Calculated properties

Ga3P4 [C2] by r²SCAN+rVV10 => theoretical band gap Eg 0.87 eV